Calculated properties

* hydroxylated α-Al2O3(0001) surface with 15.3 bridging OH groups per nm², surface O atom (bonded to 2 Al, and to Ti of the adsorbate; level with the adsorbate-free surface's top heavy atom; one of 3 alike) beside the adsorbed product of the step O-H* + (O)2TiCl2* → (O)3TiCl* + HCl (earlier: TiCl4 binds at O-H and loses Cl as HCl, then the grafted group loses Cl as HCl to another O-H), θ = 0.73 nm⁻²: PBEsol ΔSCF on r2SCAN+rVV10 geometries (remark: its lab check passed, but had no case like this; the product may have lower forms) O 1s core ionization energy (relative to the vacuum level of the surface with no adsorbate, calibrated using one experimental peak) 534.55 eV, O 1s binding energy shift relative to the substrate peak 0.21 eV
* hydroxylated wurtzite ZnO(10-10), with 3.0 terminal OH, 3.0 bridging OH and 3.0 H2O per nm², surface O atom (bonded to 2 H; accepting an H bond from O, donating an H bond to O, donating an H bond to S; 0.7 Å above the adsorbate-free surface's top heavy atom) beside reacted EtSH (split into C2H5S (on Zn) and H2O (with OH from the slab, with no bond to the surface)), coverage 0.75 per nm²: PBEsol ΔSCF on r2SCAN+rVV10 geometries (remark: its lab check passed, but had no case like this; other products may be lower) O 1s core ionization energy (relative to the vacuum level of the surface with no adsorbate, calibrated using one experimental peak) 536.75 eV, O 1s binding energy shift relative to the substrate peak 1.70 eV